When the reaction HfH3* + F* + H2(g) → HfH4* + HF(g) at a top Hf atom (originally bonded to 6 F) on amorphous HfF4 (1.39 nm² cell) is calculated with ωB97M-V//r2SCAN+rVV10 (remark: not checked against measurements; includes a rearrangement of the surface; one site of one small amorphous model), the ΔE_rxn for the ligand-uptake step is 2.09 eV.
When the reaction Hf(tfac)2* + F* + Htfac(g) → Hf(tfac)3* + HF(g) (tfac = trifluoroacetylacetonate) at a top Hf atom (originally bonded to 6 F) on HfF4(100) (A = 1.52 nm² per surface cell) is calculated with HSE06-D3(BJ)//r2SCAN+rVV10 (remark: not checked against measurements; a state may be metastable; crowded by its periodic images), the ΔE_rxn for the ligand-uptake step is 0.24 eV.
When the reaction Hf(OH)3* + F* + H2O(g) → Hf(OH)4* + HF(g) at a top Hf atom (originally bonded to 6 F; already out on the surface, 6.3 Å from its lattice site) on fluorinated m-HfO2(-111) with 18.3 F/nm² (restructured surface, 1.31 nm² supercell) is calculated with rev-vdW-DF2//r2SCAN+rVV10 (remark: not checked against measurements; a state is an ion pair, not a neutral adsorbed molecule; a state may be metastable; includes a rearrangement of the surface; the surface has many rebuilt forms, and lower ones may exist; the surface is metastable, as it has a lower form), the ΔE_rxn for the ligand-uptake step is 0.17 eV.
We ran rev-vdW-DF2//r2SCAN+rVV10 on the reaction YCl3* + pyridine(g) → YCl3(py)* (py = pyridine) at a top Y atom (originally bonded to 5 O) on bare bixbyite Y2O3(111) (1.94 nm² cell) (remark: not checked against measurements; a state may be metastable) and found that its ΔE_rxn for the ligand-uptake step is -0.44 eV.
We ran ωB97M-V//r2SCAN+rVV10 on the reaction Ge(acac)2* + Hacac(g) → Ge(acac)3* + H* (on O) at a top Ge atom (originally bonded to 5 O) on (110) face of rutile GeO2 without adsorbates (A = 1.43 nm² per surface cell) (remark: not checked against measurements; a state may be metastable; crowded by its periodic images; sensitive to the slab's thickness) and found that its ΔE_rxn for the ligand-uptake step is -1.63 eV.
We ran RPBE//r2SCAN+rVV10 on the reaction La* + Cl* + NH3(g) → La(NH2)* + HCl(g) at a top La atom (originally bonded to 8 Cl) on LaCl3(10-10) (A = 1.96 nm² per surface cell) (remark: not checked against measurements) and found that its ΔE_rxn for the ligand-uptake step is 1.17 eV.
When the reaction Sc* + F* + CF3COOH(g) → Sc(CF3COO)* + HF(g) at a top Sc atom (originally bonded to 5 F) on fivefold site of ScF3(100) (A = 1.62 nm² per surface cell) is calculated with rev-vdW-DF2//r2SCAN+rVV10 (remark: not checked against measurements; includes a rearrangement of the surface), the ΔE_rxn for the ligand-uptake step is -0.61 eV.
We ran rev-vdW-DF2//r2SCAN+rVV10 on the reaction AlBr2* + F* + SiBr4(g) → AlBr3* + SiFBr3(g) at a top Al atom (originally bonded to 6 F) on alpha-AlF3 (01-12), 6-fold coordinated site (A = 1.92 nm² per surface cell) (remark: not checked against measurements; a state may be metastable) and found that its ΔE_rxn for the ligand-uptake step is 1.20 eV.
When the reaction Si(CF3COO)2* + CF3COOH(g) → Si(CF3COO)3* + H* (on O) at a top Si atom (originally bonded to 4 O) on amorphous SiO2 (1.4 free OH per nm²) (A = 1.45 nm² per surface cell) is calculated with ωB97M-V//r2SCAN+rVV10 (remark: not checked against measurements; a state may be metastable; another Si also takes a fifth neighbour, which the equation doesn't show; one patch of a glass that a learned potential made; the site is in a strained three-membered ring; the surface is metastable, as it has a lower form), the ΔE_rxn for the ligand-uptake step is -0.36 eV.
We ran ωB97M-V//r2SCAN+rVV10 on the reaction Mn* + Cl* + HNMe2(g) → Mn(NMe2)* + HCl(g) at a top Mn atom (originally bonded to 5 Cl) on MnCl2(10-14) (A = 1.58 nm² per surface cell) (remark: not checked against measurements) and found that its ΔE_rxn for the ligand-uptake step is 1.01 eV.
When the reaction Pd* + THF(g) → Pd(THF)* at a top Pd atom (originally bonded to 4 Cl) on α-PdCl2(110) (1.55 nm² cell) is calculated with rev-vdW-DF2//r2SCAN+rVV10 (remark: not checked against measurements; a state may be metastable), the ΔE_rxn for the ligand-uptake step is -0.02 eV.
When the reaction In(tfac)* + F* + Htfac(g) → In(tfac)2* + HF(g) (tfac = trifluoroacetylacetonate) at a top In atom (originally bonded to 6 F) on InF3(01-12) (A = 1.17 nm² per surface cell) is calculated with HSE06-D3(BJ)//r2SCAN+rVV10 (remark: not checked against measurements; a state may be metastable), the ΔE_rxn for the ligand-uptake step is 0.18 eV.
We ran r2SCAN+rVV10 on the reaction ZnBr* + F* + HBr(g) → ZnBr2* + HF(g) at the added Zn atom (originally bonded to 5 F) on ZnF2(110) with one added ZnF2 unit (1.65 nm² cell) (remark: not checked against measurements) and found that its ΔE_rxn for the ligand-uptake step is -0.42 eV.
We ran ωB97M-V//r2SCAN+rVV10 on the reaction Fe* + F* + SiBr4(g) → FeBr* + SiFBr3(g) at a top Fe atom (originally bonded to 5 F) on FeF3(01-12) at its fivefold site (1.33 nm² cell) (remark: not checked against measurements; a state may be metastable) and found that its ΔE_rxn for the ligand-uptake step is -0.77 eV.
We ran HSE06-D3(BJ)//r2SCAN+rVV10 on the reaction Sr(py)* + pyridine(g) → Sr(py)2* (py = pyridine) at a top Sr atom (originally bonded to 7 F) on SrF2(111) (1.29 nm² cell) (remark: not checked against measurements; a state may be metastable; crowded by its periodic images) and found that its ΔE_rxn for the ligand-uptake step is -0.39 eV.
When the reaction Ti(tfac)2* + Htfac(g) → Ti(tfac)3* + H* (on O) (tfac = trifluoroacetylacetonate) at a top Ti atom (originally bonded to 5 O) on bare anatase TiO2(101) surface (A = 1.55 nm² per surface cell) is calculated with HSE06-D3(BJ)//r2SCAN+rVV10 (remark: not checked against measurements; a state may be metastable; crowded by its periodic images), the ΔE_rxn for the ligand-uptake step is -0.67 eV.
We ran rev-vdW-DF2//r2SCAN+rVV10 on the reaction Hf* + F* + Ga(NMe2)3(g) → Hf(NMe2)* + GaF(NMe2)2(g) at a top Hf atom (originally bonded to 6 F) on non-crystalline HfOF2 (A = 1.39 nm² per surface cell) (remark: not checked against measurements; one site of one small amorphous model) and found that its ΔE_rxn for the ligand-uptake step is 0.17 eV.